DFT results

[r2SCAN on HSE06 geometries] monoclinic HfO₂ in No. 14, Y-for-Hf substitution neighboring a Sn-for-Hf substitution, charge +1, spin 1, about C1 symmetry: net spin on all the Hf atoms = -0.07 electrons, net spin on all the O atoms = 2.07 electrons, net spin on all the Sn atoms = -0.01 electrons, net spin on all the Y atoms = 0.00 electrons